First-principles data

Q: What does PBEsol give for TaTiCo$_{5}$Ru [Pmm2]?
A: The E$_{form}$ is -0.19 eV/atom.

Task: estimate the PBEsol result for YCuOSe (100) [P4/nmm] (film 9.6 angstroms in thickness).
Answer: electron affinity 2.79 eV

Q: What does PBEsol give for NbIr$_{2}$ (001) [I4$_{1}$/amd] (film 18.0 angstroms in thickness)?
A: The DOS near E$_{F}$ (about ±0.2 eV) is 0.635 states/eV per atom.

Q: What does SevenNet-l3i5 (machine-learned potential) give for W$_{6}$P$_{5}$N [P$\bar{6}$2m]?
A: The speed of sound (shear waves, polycrystal) is 2.718 km/s and the θ$_{D}$ from the mean sound velocity is 380.9 K.

Q: What does PBEsol give for CaInF$_{6}$ (001) [Fm$\bar{3}$m] (film 17.2 angstroms in thickness)?
A: The DOS near E$_{F}$ (about ±0.2 eV) is 1.924 states/eV per atom.

Task: estimate the optB88-vdW result for V2Fe3Pt3 [C222] (remark: doubtful).
Answer: DOS near E$_{F}$ (about ±0.4 eV) 0.809 states/eV per atom, spin polarisation in the vicinity of the Fermi level -40.78 % and maximum site-projected spin moment 2.327 μ_B

Q: What does HSE06 give for CaLaZnIn (110) [F$\bar{4}$3m] (film 5.3 angstroms in thickness) (remark: doubtful: it includes the strain energy of another functional's geometry)?
A: The γ$_{surf}$ is 0.74 J/m2.

Q: What does PBEsol give for Cd$_{3}$SeTe$_{2}$ [Cc]?
A: The E$_{form}$ is -0.44 eV/atom.

Task: estimate the r²SCAN result for Hf5C4N [I4/m].
Answer: cell volume per atom 12.3 Å^3/atom

Q: What does r2SCAN+D3(BJ)-ATM give for a Se substitutional on O (site 3 of 5) in Sc$_{2}$HfSiO$_{7}$ [Cm] (14.3% Se-doped)?
A: The calculated largest energy gap near the Fermi level is 3.645 eV and the calculated ε(lowest unoccupied) − ε(highest occupied) is 3.645 eV.

Task: estimate the HSE06+D3(BJ) result for S substituting for Te (6-fold site) in Sb8Te3 [C2/m] (1 in 9) (remark: doubtful).
Answer: DOS near E$_{F}$ (about ±0.4 eV) 0.125 states/eV per atom

Q: What does rev-vdW-DF2 give for a neutral Te vacancy in TaW$_{3}$Se$_{6}$Te$_{2}$ [P$\bar{6}$m2] (36-atom simulation cell, with respect to the elemental phases) (remark: doubtful: it includes the strain energy of another functional's geometry)?
A: The E$_{f}$ is 2.32 eV.